| formula | space group | case | method | remark | result |
|---|---|---|---|---|---|
| monoclinic HfO2 | P21/c | W on Hf's site next to a vacancy of Hf, net spin 1 μB at charge -1 and 0 μB at charge -2 | HSE06 | one charge is never the lowest (negative U); from an extrapolated curve; such barriers missed their lab check, and real ones can be far lower | Marcus capture barrier (electron capture at charge -1) 1.23 eV |
| anatase (TiO<sub>2</sub>) | - | N<sub>O</sub> center, μ<sub>tot</sub>(q = +2) = 1 μB, μ<sub>tot</sub>(q = +1) = 0 μB, q = +2 in a metastable atomic configuration | HSE06 | one charge is never the lowest (negative U); the host also self-traps holes; such barriers missed their lab check, and real ones can be far lower | Marcus capture barrier (hole capture at charge +1) 0.27 eV |